DFT results

crystal & case & functional & remark & result \\
\hline
bare platinum(111) & reaction HfCp2Cl2 → C10H9Cl2Hf* + H* (by C-H scission; HfCp2Cl2 = dichlorobis(cyclopentadienyl)hafnium), A = 1.07 nm² per cell & RPBE//r2SCAN+rVV10 & not checked against measurements; its electronic state is in doubt & reaction energy from the separated reactants to the adsorbed products, with the surface annealed 1.17 eV \\
H-covered Si(001)-2×1, strained by −3.0% in its plane & reaction C (second layer) + Si (top layer) → C (top layer) + Si (second layer) (direct exchange between the top two layers; the two bonded atoms swap places directly, with no adatom or vacancy to help), 2.22 nm² cell & HSE06-D3(BJ)//r2SCAN+rVV10 & not checked against measurements & reaction energy, E(products) − E(reactants) -0.24 eV \\
OH-terminated amorphous HfO2 (6.7 OH nm⁻²) & reaction [C4H10O3P]H* + MoCl5 → [C4H10O3P]MoCl4* + HCl at a full inhibitor layer of butylphosphonic acid (bound by BuPO3H2 + OH* → PC4H10O3* + H2O; 3.3 per nm²), A = 1.19 nm² per cell & rev-vdW-DF2//r2SCAN+rVV10 & not checked against measurements; one patch of a glass that a learned potential made; the separated products may be too high & overall energy change of reaction from isolated reactants to isolated products 0.65 eV \\
clean InP (110) facet & reaction N (adatom) + P (top layer) → N (top layer) + P (adatom) (an adatom's exchange into the top layer), A = 1.47 nm² per surface cell & r2SCAN+rVV10 & not checked against measurements & reaction energy, E(products) − E(reactants) 0.36 eV \\
reaction Rh(MeCp)(chd)* + O* → Rh(MeCp)* + cyclo[CH(O)CHCH2CH2CHCH]* on Rh(211) & chd: 1,3-cyclohexadiene & RPBE//rev-vdW-DF2 & this method puts whole depositions too far uphill & reaction energy at infinite separation of the adsorbed species -0.97 eV \\
amorphous Ta2O5 with 4.7 OH per nm² & reaction O-H* + Hf(NMe2)4 → O-Hf(NMe2)3* + HNMe2 (Hf(NMe2)4 = tetrakis(dimethylamido)hafnium) at a full inhibitor layer of acetylacetone (enol) (bound by Hacac + OH* → C5H7O2* + H2O; 3.1 per nm²), 1.27 nm² cell & r2SCAN+rVV10 & not checked against measurements; one patch of a glass that a learned potential made; the slab has a lower form & ΔEr for forming the adsorbed products from the non-interacting reactants -1.38 eV \\
splitting of surface-bound HBr into adsorbed bromine and hydrogen atoms on Si-terminated Mo5Si3(110) & - & optB88-vdW//rev-vdW-DF2 & not checked against measurements & reaction energy at infinite separation of the adsorbed species -2.01 eV \\
the reaction H2O2* → OOH* + H* on Cu(111) & - & optB88-vdW//rev-vdW-DF2 & not checked against measurements & reaction energy at infinite separation of the adsorbed species -0.10 eV \\
breakdown of Al(CH3)2 already adsorbed on Al-terminated θ-CuAl2(001) into co-products Al(CH3)* and CH3* & - & r2SCAN+rVV10//rev-vdW-DF2 & this method puts whole depositions too far uphill & reaction energy at infinite separation of the adsorbed species -0.07 eV \\
H-passivated Si(100)-2×1 with each dimer atom bonded to one H & reaction HfCp2Cl2 → Hf(C5H5)2Cl* + Cl* (opening one of the surface's Si-Si bonds; HfCp2Cl2 = dichlorobis(cyclopentadienyl)hafnium), A = 1.18 nm² per cell & r2SCAN+rVV10 & not checked against measurements & ΔEr for forming the adsorbed products from the non-interacting reactants 0.21 eV \\
OH-terminated amorphous Al2O3 (7.2 OH nm⁻²) & reaction GaMe3 → GaMe2* + Me* (GaMe3 = trimethylgallium), A = 1.11 nm² per cell & rev-vdW-DF2//r2SCAN+rVV10 & not checked against measurements; one patch of a glass that a learned potential made; other bonds change too; the slab has a lower form & ΔEr for forming the adsorbed products from the non-interacting reactants -0.51 eV \\
reaction TaCp(CO)* → Ta(Cp)* + CO* on Si-terminated TaSi2(10-12) & - & r2SCAN+rVV10//rev-vdW-DF2 & this method puts whole depositions too far uphill; the surface itself rearranges & reaction energy at infinite separation of the adsorbed species -0.12 eV \\
organosilicate glass (SiCOH) with two methyl groups to three Si (modelled as Si27C18O45H54) & reaction Si-CH3 + H2S → Si-SH + CH4 of one molecule with one Si-CH3 bond, at one 1.83 Å bond picked as typical, with the attacked Si bonded to 3 O and 1 C, and the leaving C to 3 H and 1 Si at angles of 109°, 110° and 113° to the bond & PBE0-D3(BJ) on r2SCAN+rVV10 geometries & the same calculation in r2SCAN+rVV10 missed its lab check on reaction energies; the glass is a bond-switching model & energy of reaction (referenced to the free gas and pristine glass, with the byproduct desorbed to the gas phase, negative when favorable) -0.67 eV \\
CH3C(CH2)NC(CH3)NCCH3* -> CH3CNC(CH3)NC(CH2)CH2* + H* on δ-Ni2Si(100) with Ni termination, in the b < a < c setting & - & rev-vdW-DF2 & not checked against measurements & reaction energy at infinite separation of the adsorbed species 0.35 eV \\
the reaction MoHCl3* → MoCl3* + H* on Mo(110) & - & RPBE//rev-vdW-DF2 & this method puts whole depositions too far uphill & reaction energy at infinite separation of the adsorbed species 0.39 eV \\
surface reaction Ti(CH3)* → Ti(CH2)* + H* on the Al-terminated γ-TiAl(110) surface & - & r2SCAN+rVV10//rev-vdW-DF2 & this method puts whole depositions too far uphill; the energy of spin polarization is rev-vdW-DF2's; the slab's lower magnetic state isn't used & reaction energy at infinite separation of the adsorbed species -0.27 eV \\
amorphous HfF4 & ligand transfer F* + Hhfac → hfac* + HF, which hands hfac to a top Hf atom (originally bonded to 6 F), surface area of 1.39 nm² per cell & rev-vdW-DF2//r2SCAN+rVV10 & not checked against measurements; one site of one small amorphous model; the product has a lower form & ΔEr from isolated reactants to desorbed products 0.72 eV; product desorption energy 0.39 eV \\
reaction Ru(C6H6)(chd)* + O* → Ru(cyclo[CCHCHCHCHCH])(chd)* + OH* on Ru(10-15) & chd: 1,3-cyclohexadiene & optB88-vdW//rev-vdW-DF2 & this method puts whole depositions too far uphill & reaction energy at infinite separation of the adsorbed species -1.58 eV \\
clean Si(001)-2×1, with its top layer of Ge & reaction Ga (adatom) + Ge (top layer) → Ga (top layer) + Ge (adatom) (an adatom's exchange into the top layer), 2.36 nm² cell & HSE06-D3(BJ)//r2SCAN+rVV10 & not checked against measurements & reaction energy, E(products) − E(reactants) 0.39 eV \\
elementary step CH3CH* → CH3C* + H* on the Si-terminated (011) surface of MnP-type RhSi (axes b < a < c) & - & optB88-vdW//rev-vdW-DF2 & not checked against measurements & reaction energy at infinite separation of the adsorbed species 0.81 eV \\
elementary step NH3* + O* → NH2* + OH* on Ni(111) & - & rev-vdW-DF2 & not checked against measurements & reaction energy at infinite separation of the adsorbed species 0.24 eV \\
bare TiN(100) & reaction MoO2Cl2 → MoO2Cl* + Cl* at a full inhibitor layer of ethanethiol (bound by EtSH → C2H5S* + ½ H2; 5.0 per nm²), less one molecule per cell,, 1.78 nm² cell & optB88-vdW//r2SCAN+rVV10 & not checked against measurements; its electronic state is in doubt; other bonds change too; the inhibitors move aside, over an unknown barrier & ΔEr for forming the adsorbed products from the non-interacting reactants -2.68 eV \\
TiI2* → TiI* + I* on the Al-terminated Al3Ti(110) surface & - & RPBE//rev-vdW-DF2 & this method puts whole depositions too far uphill & reaction energy at infinite separation of the adsorbed species 0.33 eV \\
the reaction Al(CH3CH(CH2)CH3)* → Al* + CH3CH(CH2)CH3* on Al-terminated RuAl(100) & - & r2SCAN+rVV10//rev-vdW-DF2 & this method puts whole depositions too far uphill & reaction energy at infinite separation of the adsorbed species -0.08 eV \\
oxygen transfer from adsorbed MoOI2 to the Si-terminated (10-11) surface of hexagonal MoSi2 to form adsorbed MoI2 & - & optB88-vdW//rev-vdW-DF2 & this method puts whole depositions too far uphill & reaction energy at infinite separation of the adsorbed species 0.39 eV \\
elementary step AlI3* → AlI2* + I* at the Al/Rh-terminated (110) surface of RhAl & - & RPBE//rev-vdW-DF2 & this method puts whole depositions too far uphill; a pose with a barely broken bond is lower & reaction energy at infinite separation of the adsorbed species -0.51 eV \\
H abstraction from adsorbed AlH3(N(CH3)3), giving AlH2(N(CH3)3)* + H*, on Al-terminated Al3Ta(110) & - & RPBE//rev-vdW-DF2 & this method puts whole depositions too far uphill & reaction energy at infinite separation of the adsorbed species 0.30 eV \\
bare tungsten(110) & reaction HfCp(NMe2)3 → C11H22HfN3* + H* (by C-H scission; HfCp(NMe2)3 = (cyclopentadienyl)tris(dimethylamido)hafnium) at a full inhibitor layer of hexafluoroacetylacetone (enol) (bound by Hhfac → C5HO2F6* + ½ H2; 2.0 per nm²), less one molecule per cell,, A = 1.48 nm² per cell & optB88-vdW//r2SCAN+rVV10 & not checked against measurements & ΔEr for forming the adsorbed products from the non-interacting reactants -2.54 eV \\
TiBr3* → TiBr2* + Br* on the Si-terminated C54-TiSi2(111) surface & - & RPBE//rev-vdW-DF2 & this method puts whole depositions too far uphill & reaction energy at infinite separation of the adsorbed species -0.25 eV \\
Si3H8_ads → SiH3SiH2_ads + SiH3_ads on the Ni/Si-terminated (111) face of NiSi (areal density of preadsorbed Si = 2.6 nm⁻²) & in-plane cell area 1.16 nm² & r2SCAN+rVV10//rev-vdW-DF2 & not checked against measurements & reaction energy at infinite separation of the adsorbed species -1.15 eV \\
SiICH2CHCH2* dissociation into CH2CHCH2* and SiI* on the Co/Si-terminated CoSi(100) surface & - & optB88-vdW//rev-vdW-DF2 & not checked against measurements & reaction energy at infinite separation of the adsorbed species 0.16 eV \\
a-As2Se3 & reaction As-Se + H2O → As-OH + H-Se of one molecule with one As-Se bond, at one 2.4 Å bond picked as typical, with the attacked As bonded to 3 Se, and the leaving Se to 1 Se and 1 As at an angle of 97° to the bond & PBE0-D3(BJ) on r2SCAN+rVV10 geometries & the same calculation in r2SCAN+rVV10 missed its lab check on reaction energies; a learned potential made the glass & E(product) − E(empty glass) − E(free molecule) 0.60 eV \\